Calculated properties

La3Te5 (P6_3/mcm)
functional: r2SCAN+rVV10
Drude plasma frequency: 2.90 eV
root-mean-square Fermi velocity: 13.5 ×10⁵ m/s
resistivity–mean free path product (ρλ): 78.6 ×10⁻¹⁶ Ω m²
ħω_p,min: 0.22 eV
largest principal value of ω_p: 5.01 eV
ρ_0λ along the best axis: 26.3 ×10⁻¹⁶ Ω m²

Zr3CN2 (P-3m1)
functional: DFT (r2SCAN)
Drude plasma frequency: 7.09 eV
root-mean-square Fermi velocity: 9.02 ×10⁵ m/s
resistivity–mean free path product (ρλ): 9.15 ×10⁻¹⁶ Ω m²
ħω_p,min: 6.98 eV
largest principal value of ω_p: 7.15 eV
ρ_0λ along the best axis: 9.07 ×10⁻¹⁶ Ω m²

Zr2CrIn (P4/mmm)
functional: DFT (r2SCAN)
Drude plasma frequency: 3.39 eV
root-mean-square Fermi velocity: 3.45 ×10⁵ m/s
resistivity–mean free path product (ρλ): 16.3 ×10⁻¹⁶ Ω m²
ħω_p,min: 2.69 eV
largest principal value of ω_p: 3.69 eV
ρ_0λ along the best axis: 13.1 ×10⁻¹⁶ Ω m²

Y2MgPt4Ge3 (P-4m2)
functional: DFT (r2SCAN)
Drude plasma frequency: 4.19 eV
root-mean-square Fermi velocity: 4.37 ×10⁵ m/s
resistivity–mean free path product (ρλ): 13.3 ×10⁻¹⁶ Ω m²
ħω_p,min: 4.16 eV
largest principal value of ω_p: 4.24 eV
ρ_0λ along the best axis: 12.4 ×10⁻¹⁶ Ω m²

Y8BTe3Se3 (R-3m)
functional: r2SCAN+rVV10
Drude plasma frequency: 2.28 eV
root-mean-square Fermi velocity: 3.11 ×10⁵ m/s
resistivity–mean free path product (ρλ): 32.8 ×10⁻¹⁶ Ω m²
ħω_p,min: 1.74 eV
largest principal value of ω_p: 2.50 eV
ρ_0λ along the best axis: 27.9 ×10⁻¹⁶ Ω m²

Ti2RhIr (Cmcm)
functional: DFT (r2SCAN)
Drude plasma frequency: 2.35 eV
root-mean-square Fermi velocity: 2.74 ×10⁵ m/s
resistivity–mean free path product (ρλ): 26.8 ×10⁻¹⁶ Ω m²
ħω_p,min: 1.34 eV
largest principal value of ω_p: 3.07 eV
ρ_0λ along the best axis: 15.3 ×10⁻¹⁶ Ω m²

Ce2RuRh3P4 (P-4m2)
functional: DFT (r2SCAN)
Drude plasma frequency: 2.12 eV
root-mean-square Fermi velocity: 2.12 ×10⁵ m/s
resistivity–mean free path product (ρλ): 27.6 ×10⁻¹⁶ Ω m²
ħω_p,min: 2.03 eV
largest principal value of ω_p: 2.16 eV
ρ_0λ along the best axis: 26.9 ×10⁻¹⁶ Ω m²

Sr5Pd2In (I4/mcm)
functional: DFT (r2SCAN)
Drude plasma frequency: 1.84 eV
root-mean-square Fermi velocity: 3.90 ×10⁵ m/s
resistivity–mean free path product (ρλ): 59.1 ×10⁻¹⁶ Ω m²
ħω_p,min: 1.83 eV
largest principal value of ω_p: 1.86 eV
ρ_0λ along the best axis: 56.6 ×10⁻¹⁶ Ω m²

Ca2Ag2Si (Immm)
functional: DFT (r2SCAN)
Drude plasma frequency: 2.92 eV
root-mean-square Fermi velocity: 5.30 ×10⁵ m/s
resistivity–mean free path product (ρλ): 32.5 ×10⁻¹⁶ Ω m²
ħω_p,min: 2.30 eV
largest principal value of ω_p: 3.34 eV
ρ_0λ along the best axis: 27.9 ×10⁻¹⁶ Ω m²

FeAu3 (P4/mmm)
functional: DFT (r2SCAN)
Drude plasma frequency: 5.57 eV
root-mean-square Fermi velocity: 6.47 ×10⁵ m/s
resistivity–mean free path product (ρλ): 11.2 ×10⁻¹⁶ Ω m²
ħω_p,min: 3.86 eV
largest principal value of ω_p: 6.25 eV
ρ_0λ along the best axis: 8.89 ×10⁻¹⁶ Ω m²

NiAs-type chromium(II) telluride (P6_3/mmc)
functional: DFT (r2SCAN)
Drude plasma frequency: 3.09 eV
root-mean-square Fermi velocity: 4.44 ×10⁵ m/s
resistivity–mean free path product (ρλ): 25.5 ×10⁻¹⁶ Ω m²
ħω_p,min: 2.60 eV
largest principal value of ω_p: 3.88 eV
ρ_0λ along the best axis: 16.3 ×10⁻¹⁶ Ω m²

Ba3Pd2Ag4 (C2/m)
functional: DFT (r2SCAN)
Drude plasma frequency: 3.68 eV
root-mean-square Fermi velocity: 6.52 ×10⁵ m/s
resistivity–mean free path product (ρλ): 24.5 ×10⁻¹⁶ Ω m²
ħω_p,min: 2.81 eV
largest principal value of ω_p: 4.11 eV
ρ_0λ along the best axis: 19.7 ×10⁻¹⁶ Ω m²

La3Pd5Al6 (Pmmn)
functional: DFT (r2SCAN)
Drude plasma frequency: 2.76 eV
root-mean-square Fermi velocity: 3.47 ×10⁵ m/s
resistivity–mean free path product (ρλ): 24.4 ×10⁻¹⁶ Ω m²
ħω_p,min: 1.51 eV
largest principal value of ω_p: 4.00 eV
ρ_0λ along the best axis: 12.7 ×10⁻¹⁶ Ω m²

Ca2YMg (P4mm)
functional: DFT (r2SCAN)
Drude plasma frequency: 1.86 eV
root-mean-square Fermi velocity: 2.33 ×10⁵ m/s
resistivity–mean free path product (ρλ): 36.4 ×10⁻¹⁶ Ω m²
ħω_p,min: 1.81 eV
largest principal value of ω_p: 1.88 eV
ρ_0λ along the best axis: 33.9 ×10⁻¹⁶ Ω m²

CaSc2In3 (P4/mmm)
functional: DFT (r2SCAN)
Drude plasma frequency: 3.21 eV
root-mean-square Fermi velocity: 3.65 ×10⁵ m/s
resistivity–mean free path product (ρλ): 21.5 ×10⁻¹⁶ Ω m²
ħω_p,min: 2.22 eV
largest principal value of ω_p: 3.60 eV
ρ_0λ along the best axis: 17.7 ×10⁻¹⁶ Ω m²

MnScCr2Se6 (R3)
functional: DFT (r2SCAN)
Drude plasma frequency: 0.97 eV
root-mean-square Fermi velocity: 1.47 ×10⁵ m/s
resistivity–mean free path product (ρλ): 82.2 ×10⁻¹⁶ Ω m²
ħω_p,min: 0.92 eV
largest principal value of ω_p: 1.05 eV
ρ_0λ along the best axis: 73.2 ×10⁻¹⁶ Ω m²